Computed values

## NiRhAs₂Se₆ [C2]
DFT-PBE results
remark: doubtful: it includes the strain energy of another functional's geometry
mixing energy relative to NiAsSe₃ and RhAsSe₃ in the C2/m structure: 12.41 meV/atom